Computed values

4H-SiC (P63mc), Ge on Si's site next to Ti on Si's site, 4H polytype, charge 0, on the Si site with 4 C at 1.89 to 1.90 Å and the Si site with 4 C at 1.88 to 1.89 Å, atom: Ti with 4 C at 2.00 to 2.01 Å, part of the defect
functional: r2SCAN meta-GGA
net Bader charge on Ti in the ground state: 1.79 e

unmodified ZrO2(001) in the monoclinic phase, ordered monolayer of the phosphonic acid C18H39O3P (R-PO(OH)2 → RPO3H* + H*, R = octadecyl, H* on a surface anion), 3.73 molecules/nm², 1 per cell
functional: rev-vdW-DF2
remark: not checked against measurements; the surface may rebuild to a lower form; includes a rearrangement of the surface
reaction energy per molecule relative to the uncoated surface and gas-phase molecules (negative = favorable): -4.68 eV
reaction energy per unit area relative to the uncoated surface and gas-phase molecules (negative = favorable): -17.4 eV/nm²